Crystal	Space group	System	Functional	Remark	Result
slab model of the orthorhombic Pca21 ZrO2 (001) surface (free-standing, 6 cation layers)	-	Ps ∥ c, 1×2, 2 OH⁻ added on the face the polarization points toward and 2 H⁺ on the opposite face, 1 La for Zr with 1 F for O per 53 Å² cell, dopants in the first cation layer at the face the polarization points toward	LDA on r²SCAN+rVV10 geometries	not checked against measurements	solution energy of La taking up hexagonal La2O3 and HF and giving off monoclinic ZrO2 and H2O -2.230 eV per La
GaF3(01-12) at its fivefold site	-	ligand transfer F* + Ga(NMe2)3 → NMe2* + GaF(NMe2)2, which hands NMe2 to a top Ga atom (originally bonded to 5 F), 2.01 nm² cell	rev-vdW-DF2//r²SCAN+rVV10	not checked against measurements	ΔE_ads before reaction (negative if bound) -2.88 eV; energy of the adsorbed products relative to the separated reactants, before desorption -2.36 eV
near-interface V_O–H defect in the m-HfO2(001)/a-SiO2 stack	-	1.5 Å inside the m-HfO2 layer, measured from interface 1	TASK	one site in one model; shallow levels aren't counted; the passivant doesn't stay bonded at the defect; the defect moves or rebonds away from this site; includes a wider rearrangement of the stack; its depth differs with its charge	stable charge state with the Fermi level at the VBM of monoclinic HfO2 3 e; lowest-formation-energy charge state for E_F at the conduction band edge of m-HfO2 -1 e
Fe	Im-3m, No. 229	(110) cleavage with H occupying interstitial sites on the fracture plane, H coverage 4.55 atoms nm⁻² or 1 per 4 primitive 1×1 cells, no net cell charge, cleavage through a 1.97 Å interlayer gap	PBEsol	-	largest magnetic moment on any atom after rigid separation by 2.2 Å 2.56 μB; maximum local magnetic moment at large rigid separation 2.55 μB